First-principles data

* Au1 Pd1 Pt3 (C2/m): r²SCAN volume 16 A^3/atom
* Au1 Cl7 Se1 (P2₁/c): r²SCAN+rVV10 calculated direct gap Eg^dir 1.94 eV, calculated band gap including spin-orbit coupling 1.94 eV
* Ga1 Mg3 Zn1 (P1): r²SCAN formation energy from the elements 0.0 eV/atom
* TaCoRh2 (P4/mmm): r²SCAN calculated band gap including spin-orbit coupling 0.00 eV
* cubic Zn₃N₂: r²SCAN band gap pressure coefficient 22.6 meV/GPa, calculated band gap volume deformation potential -3.44 eV, calculated direct-gap volume deformation potential aV -3.44 eV, bulk modulus 152 GPa
* C1 La4 Sb1 Sn1 (Cmcm): r²SCAN DOS(EF) (with SOC) 0.51 per eV per atom
* Ba2 Ni1 Pt4 Sb3 (P4̄m2): r²SCAN dNN(Ni–Pt) 2.63 Å, dNN(Pt–Sb) 2.63 Å, dNN(Ba–Ni) 3.47 Å
* Tb5Mg24 (I-43m): r²SCAN Tb 5d partial density of states at the Fermi level per eV per Tb atom 1.68
* Cd3 O4 Tl1 (Pmn2₁): r²SCAN perceptual lightness L* 38, CIELAB red-green coordinate a* 13, CIE 1976 b* coordinate -17, chroma in the CIE L*a*b* colour space 21
* Mn1 S2 (Pnnm): r²SCAN electric field gradient Vzz at Mn 1.45 ×10²¹ V/m², Mn quadrupolar asymmetry parameter ηQ 0.27, unsigned quadrupole coupling constant (QCC) of Mn 11.6 MHz, highest Mn NQR frequency 3.43 MHz, electric field gradient Vzz at S -4.29 ×10²¹ V/m², S quadrupolar asymmetry parameter ηQ 0.85
* Rb6 S25 Ta4 (C2/c): r²SCAN+rVV10 conduction-band density-of-states effective mass 3.0 m_e, CB effective density of states at 300 K 1.3e+20 cm⁻³, energy distance from the lowest conduction band to the next 0.25 eV, hole DOS mass mdh 13 m_e, valence-band effective DOS at 300 K 1.1e+21 cm⁻³, energy separation ΔE to the next valence band 0.00 eV
* Gd3 In1 N1 (Pm3̄m), 155Gd Mössbauer spectrum: r²SCAN δ(Gd) relative to the SmPd₃ source 0.38 mm/s, quadrupole coupling eQV_zz at the Gd site -13.23 mm/s, electric field gradient Vzz at Gd -30.1 ×10²¹ V/m², Gd quadrupolar asymmetry parameter ηQ 0.00
* La1 Te2 (Pma2): r²SCAN+rVV10 electron occupation of the 5d subshell per lanthanum atom 1.9, electron occupation of the 4f subshell per lanthanum atom 0.2, La 4f-band center vs. EF (occupied states) -2.09 eV, electron occupation of the 5s subshell per tellurium atom 1.7, Te 5s-band center vs. EF (occupied states) -11.39 eV, electron occupation of the 5p subshell per tellurium atom 4.3
* C2 Nb1 Th1 (Pnma): r²SCAN electric field gradient Vzz at Th -16.0 ×10²¹ V/m², Th quadrupolar asymmetry parameter ηQ 0.00, unsigned quadrupole coupling constant (QCC) of Th 1201 MHz, highest Th NQR frequency 360 MHz, electric field gradient Vzz at Nb 6.77 ×10²¹ V/m², Nb quadrupolar asymmetry parameter ηQ 0.83
* Hf (P6₃/mmc): r²SCAN optical dielectric constant (real part, 633 nm) -0.93, imaginary permittivity ε″ at 633 nm 14
* Na3 O2 S2 V1 (Pbca): r²SCAN ⟨V_Bader⟩(Na) 9.3 Å³, ⟨V_Bader⟩(V) 8.7 Å³, ⟨V_Bader⟩(O) 19.1 Å³, ⟨V_Bader⟩(S) 37.9 Å³
* Al6 Pd1 (Cmcm): r²SCAN spectral extent of optical hyperbolicity 0.00 eV, mean ε2 over 800–2500 nm (interband only, no Drude term) 86
* Ni5 P1 Si1 (P4/mmm): r²SCAN optical dielectric constant (real part, 633 nm) -6.1, imaginary permittivity ε″ at 633 nm 20
* ScMgRh4In2 (P4/mmm): r²SCAN perceptual lightness L* 77, CIELAB red-green coordinate a* 5, CIE 1976 b* coordinate 2, chroma in the CIE L*a*b* colour space 6
* Fr5 O6 Pu1 (C2/m): r²SCAN+U energy above hull (E_hull) 0.0 meV per atom, D_calc 8.02 g/cm³
* Cu1 O7 P2 Pd1 (C2/c): r²SCAN rigidity modulus 34.5 GPa, Young's modulus of elasticity 87.7 GPa, Poisson's ratio σ 0.27, D_calc 4.26 g/cm³, bulk modulus 58.0 GPa, AU 4.7
* CuSbSe3 (Cmc21): r²SCAN+rVV10 abs. cross section per particle volume (small sphere in water, 400–700 nm) 15 μm²/μm³, abs. cross section per particle volume (small sphere in water, 700–1350 nm) 9.9 μm²/μm³
* Ir5 Ta4 Zn1 (P4/mmm), 193Ir Mössbauer spectrum: r²SCAN mean isomer shift δ with respect to metallic iridium 0.66 mm/s
* Ge4 Pt1 Rh3 (Pm): r²SCAN ⟨q_Bader⟩(Rh) -0.41 e, ⟨q_Bader⟩(Pt) -0.70 e, ⟨q_Bader⟩(Ge) 0.48 e
* Y4Sb3Te (Pm-3m): r²SCAN+rVV10 formation energy from the elements -1.5 eV/atom
* Ba2 Pd4 Pt1 Sn3 (P4̄m2): r²SCAN electron occupation of the 5p subshell per barium atom 6.0, Ba 5p-band center vs. EF (occupied states) -13.31 eV, electron occupation of the 4d subshell per palladium atom 9.4, Pd 4d-band center vs. EF (occupied states) -3.04 eV, electron occupation of the 5d subshell per platinum atom 9.3, Pt 5d-band center vs. EF (occupied states) -2.27 eV
* Al1 Nb1 Pd1 Pt1 (P4mm): r²SCAN Nb 4d partial density of states at the Fermi level per eV per Nb atom 1.13, Pd 4d partial density of states at the Fermi level per eV per Pd atom 0.33, Pt 5d partial density of states at the Fermi level per eV per Pt atom 0.33, Al 3p partial density of states at the Fermi level per eV per Al atom 0.24
* LiCrP2O7 (P21): r²SCAN+U unsigned quadrupole coupling constant (QCC) of Cr 4.61 MHz, highest Cr NQR frequency 2.47 MHz
* La1 S4 Sr2 Y1 (P2/m): r²SCAN+rVV10 dNN(Y–S) 2.82 Å, dNN(La–S) 2.91 Å, dNN(Sr–S) 2.92 Å
* Ba4 Sn1 Zn1 (C2/c): r²SCAN formation energy from the elements -0.4 eV/atom
* Hf1 Mo6 V5 (Immm): r²SCAN ⟨q_Bader⟩(Hf) 0.96 e, ⟨q_Bader⟩(V) 0.64 e, ⟨q_Bader⟩(Mo) -0.69 e
* C15H11ClO2 (P21): r²SCAN+rVV10 electron occupation of the 2p subshell per carbon atom 2.8, normalized first moment of the occupied C 2p projected density of states about the VBM -4.56 eV, electron occupation of the 1s subshell per hydrogen atom 0.7, normalized first moment of the occupied H 1s projected density of states about the VBM -5.34 eV, electron occupation of the 2p subshell per oxygen atom 4.4, normalized first moment of the occupied O 2p projected density of states about the VBM -4.08 eV